DFT results

* trigonal Ta2ZrC3(10-10) surface (P-3m1, no. 164), 8.3 Å thick film: DFT-PBEsol E_surf 3.96 J/m^2
* orthorhombic NbWO4(010) surface (Cmmm, no. 65), 14.1 Å thick film: DFT-PBEsol E_surf 1.19 J/m^2
* cubic cesium hexachloroiridate(IV) (Fm-3m, no. 225), (111) surface plane, 17.5 Å thick film: PET-OMat-S (machine-learned potential) E_surf 0.05 J/m^2
* rhombohedral scandium oxide(11-20) surface (R3m, no. 160), 6.8 Å thick film: SevenNet-l3i5+D3(BJ) (machine-learned potential) E_surf 1.32 J/m^2
* phenacite-type germanium nitride(0001) surface, 4.7 Å thick film: SevenNet-l3i5 (machine-learned potential) E_surf 2.04 J/m^2
* orthorhombic NbTiSi4(110) surface (F222, no. 22), 4.1 Å thick film: DFT-PBEsol E_surf 2.17 J/m^2
* fcc silver(111) surface, 14.0 Å thick film: DFT (r2SCAN) (remark: doubtful: it includes the strain energy of another functional's geometry) E_surf 0.88 J/m^2 [measured: Ag (Fm-3m): mean surface energy 1.1 J/m² (at the melting point)]
* tetragonal Al6CuIrMo(100) surface (I4mm, no. 107), 6.0 Å thick film: DFT (LDA) E_surf 1.59 J/m^2